First-principles data

According to DFT (r2SCAN), the tetragonal LaMgRhSi2(100) surface [I-4m2] (10.3 Å thick film) has a work function of 3.66 eV. According to hybrid DFT (HSE06), the orthorhombic Al2AuTi3(010) surface [Cmmm] (11.7 Å thick film) has a work function of 4.10 eV. At the DFT (r2SCAN) level, the rhombohedral Al2CuTi(11-20) surface [R-3m] (4.2 Å thick film) shows a work function of 4.03 eV. At the DFT-PBEsol level, a thin (100)-oriented layer of FeMoNiPt (approximately 7 Å thick, with Ru on the outermost Fe sites) shows a work function of 4.91 eV. At the DFT (r2SCAN) level, the tetragonal Au2Pd5V(100) surface [I4/mmm] (5.9 Å thick film) (remark: doubtful) shows a work function of 4.90 eV. At the DFT-PBEsol level, the tetragonal ordered Ba0.5Ca0.5Au(110) surface [P4/mmm] (8.0 Å thick film) shows a work function of 2.68 eV. According to hybrid DFT (HSE06), the (100) surface of Mg2Sn5 [P4/mbm] (10.4 Å film) has a work function of 4.04 eV. According to BEEF-vdW, the (110) surface of Sc5PdNi4 [P4/mmm] (8.9 Å film) has a work function of 3.62 eV. At the DFT-PBEsol level, a neutral vacant sulfur site (Va_S) in a sheet of CNb2SSe (cell size N_atoms = 35) (remark: doubtful) shows a work function of 4.99 eV. At the DFT-PBEsol level, a thin (110)-oriented layer of CuTa2W (approximately 9 Å thick, with Ag on the outermost Cu sites) shows a work function of 4.98 eV. According to DFT-PBEsol, the orthorhombic Co6FeMn5(010) surface [Cmmm] (17.9 Å thick film) has a work function of 4.79 eV. At the HISS level, the tetragonal Mo2V(001) surface [I4/mmm] (13.8 Å thick film) shows a work function of 3.91 eV. At the DFT (r2SCAN) level, the tetragonal AgPd2W(110) surface [P4/mmm] (3.9 Å thick film) shows a work function of 4.66 eV. According to DFT-PBEsol, an iron substitutional on platinum (Fe_Pt) (site 1 of 2) in a sheet of Pt2Se8SnTi (1/6 substitution) has a work function of 5.40 eV. At the DFT (r2SCAN) level, the tetragonal Ge2Mo3Si4(101) surface [I4/mmm] (9.6 Å thick film) shows a work function of 4.70 eV. At the hybrid DFT (HSE06) level, the (101) surface of Nb4VMn5 [P4/mmm] (8.8 Å film) shows a work function of 3.68 eV.